Computed values

Q: What does HSE give for a Ba atom occupying a Hf lattice site complexed with a Ba atom occupying a Hf lattice site (BaHf–BaHf) in m-HfO<sub>2</sub> (charge -1, spin 1/2, about C1 symmetry, nucleus: Hf with 8 O at 2.12 to 2.32 Å, 2.32 Å from the atom with the most spin) (remark: this charge is never the stable one; the isotropic part lacks core polarization)?
A: The principal ¹⁷⁷Hf hyperfine value (smallest in size) is -14.6 MHz, the principal ¹⁷⁷Hf hyperfine value (middle in size) is -15.3 MHz and the principal ¹⁷⁷Hf hyperfine value (largest in size) is -17.1 MHz.